Calculated properties

Calculations on SrSbP (space group P4/nmm) (ε<sub>biax</sub> = +2.4% in the (001) plane) with r2SCAN yield a volume of 30.3 Å^3/atom.
With MACE-MPA-0+D3(BJ) (machine-learned potential), we obtain for PbSiCl<sub>6</sub> (space group C2) a minimum optical phonon frequency ω<sub>min</sub> at the Γ point (imaginary modes negative) of -42.34 cm⁻¹.
Calculations on TiPtSi2 (space group Pmn21) (+1.5% biaxial strain in the (001) plane) with PBE yield a lattice parameter a of 4.103 Å, a b lattice parameter of 5.742 Å, a c-axis length of 5.044 Å, a ρ of 8.359 g/cm³, a ⟨d<sub>NN</sub>⟩ of 2.549 Å and a min. Ti–1NN distance of 2.604 Å.
With PBE+D3(BJ), we obtain for trigonal W2V2S7Te (space group P3m1) a formation energy per atom of -0.85 eV/atom.
With PBEsol, we obtain for β-Ge3N4 (space group P63/m) (+1.5% biaxial strain in the (0001) plane) a total (electronic + ionic) dielectric constant of 10.2. As measured, Ge3N4 (phase not stated) has a static permittivity of 6.5 (film).
Calculations on HfZrTiN<sub>3</sub> (space group P3m1) (+2% [0001] uniaxial strain) with PET-MAD-S 1.6 (machine-learned potential) yield a volume of 11.2 Å^3/atom.
With PET-MAD-S 1.6 (machine-learned potential), we obtain for Cs2PbSnCl6 (space group P4/mmm) (+3.6% shear strain between [110] and [001]) a ΔE vs. the undeformed cell of 0.826 meV/atom and a tangential stress of 0.206 GPa.
With PET-OMat-S (machine-learned potential), we obtain for PbGeC<sub>2</sub> (space group P-4m2) (ε = +2% along [110], all other strain components zero) a ΔE vs. the undeformed cell of 3.852 meV/atom and a stress along the uniaxial loading direction (positive for tension) of 3.974 GPa.
With PBE, we obtain for Ga4PAs3 (space group P3m1) a volume of 23.0 Å^3/atom.
Calculations on ordered In<sub>0.25</sub>Ga<sub>0.75</sub>S (space group P3m1) with LDA yield a hole eff. mass (directional harmonic avg.) of 0.305 m₀.
Calculations on Y<sub>3</sub>Fe<sub>3</sub>Co<sub>10</sub>C<sub>2</sub> (space group P6/mmm) with PBE yield a largest on-site spin moment of 2.460 Bohr magnetons.
With PET-MAD-S 1.6 (machine-learned potential), we obtain for TaW (space group Cmmm) a θ<sub>D</sub> from the mean sound velocity of 257.9 K.